According to PBE0-D3(BJ)//ωB97X-D3(BJ), the formation of the CO⁺/Rh(C2H4)⁻ ion pair in electron collisions with free Rh(C2H4)(CO) molecules (remark: not checked against measurements) has a reaction threshold energy from thermochemistry at 0 K of 15.38 eV.
According to CCSD(T)//ωB97X-D3(BJ), dissociative electron attachment to gas-phase WO2Cl2 yielding O⁻ and WOCl2 (remark: not checked against measurements; some of this molecule's thresholds have a large triples correction; a ground state's spin is unsure) has a reaction threshold energy from thermochemistry at 0 K of 5.71 eV.
According to B2GP-PLYP-D3(BJ)//ωB97X-D3(BJ), the gas-phase dissociative ionization e⁻ + BMe(NMe2) → B(NMe2)⁺ + CH3 + 2 e⁻ (remark: not checked against measurements) has a reaction threshold energy from thermochemistry at 0 K of 11.12 eV.
At the r2SCAN-D4//ωB97X-D3(BJ) level, the gas-phase dissociative electron attachment e⁻ + 2-C4F6 → CF3CC + CF3⁻ (parent molecule: hexafluoro-2-butyne) (remark: not checked against measurements) shows a reaction threshold energy from thermochemistry at 0 K of 3.57 eV.